With HSE06 ΔSCF on r²SCAN+rVV10 geometries, we obtain for a Cl atom (in Cl3HW; bonded to W; Cl-W 2.32 Å; one of 2 alike) of the adsorbed product of the step O-WCl4* + AlHMe2 → O-WHCl3* + AlMe2Cl (earlier: WCl5 binds at O-H and loses Cl as HCl) on OH-terminated α-cristobalite SiO2(101) bearing 4.9 single Si–OH groups per square nanometer (coverage 0.61 per nm²) (remark: not checked against measurements; the product may have lower forms) a Cl 2p3/2 XPS chemical shift referenced to the Cl atom bonded to H in the free HCl molecule of -3.22 eV.
With DD-PBE0 on HSE06 geometries, we obtain for the Mg–S complex (Mg_Hf–S_O) in m-hafnium(IV) oxide (charge +1, spin 1/2, on the O site with 3 Hf at a mean 2.08 Å, about C1 symmetry, nucleus: Mg with 6 O at 2.00 to 2.47 Å and 1 S at 2.43 Å, part of the defect, 2.43 Å from the atom with the most spin) (remark: this charge is never the stable one; the sign means little, as η is near 1) a ²⁵Mg NQCC of -7.86 MHz.